Calculated properties

With hybrid DFT (HSE06), we obtain for AgIn2NiBiSb in C2 (at 8 gigapascals) a mean atomic volume of 20.1 Å³ per atom.
Calculations on Nb6InSn in Pm-3 with DFT-PBEsol yield a mean atomic volume of 18.2 Å³ per atom.